First-principles data

When a Si atom (bonded to 3 O at 1.65 to 1.73 Å and 1 Ru at 2.34 Å; 2.1 Å into the amorphous SiO2 from the electrode's outer plane) in a stack of amorphous SiO2 between Ru(0001) electrodes with 1.1 more O per nm² is calculated with PBEsol ΔSCF on r²SCAN geometries (remark: atoms' shifts narrowly missed their lab check; one small model of the interface; the oxide's binding energies are probably too high), the BE(Si 2p) from the Fermi level after calibration against a single measured line is 101.80 eV.